First-principles data

LiNbO3-type LiTaO₃, silver in an interstitial position; r²SCAN (remark: a lower state may be missing; the spin is unsure; the guest may have taken a host atom's site); m_loc(Ag), q = +3, PAW-sphere projection 0.72 μ_B; m_loc(Ag), q = +2, PAW-sphere projection 0.44 μ_B